Calculated properties

Compound & Case & Method & Remark & Atoms-in-molecules (AIM) charge on Si in the ground state [e] & Atoms-in-molecules (AIM) charge on Si with the core vacancy present and its charge counted [e] \\
\hline
Si(111) with a full monolayer of H, one bound to each top Si atom & surface Si atom (bonded to H and 2 Si, and to S of the adsorbate; 0.3 Å above the adsorbate-free surface's top heavy atom) beside adsorbed atomic S, coverage = 0.87/nm2 & r2SCAN on r2SCAN+rVV10 geometries & at best metastable, as a reacted form is lower; a bond of the surface opens & 1.23 & -0.02 \\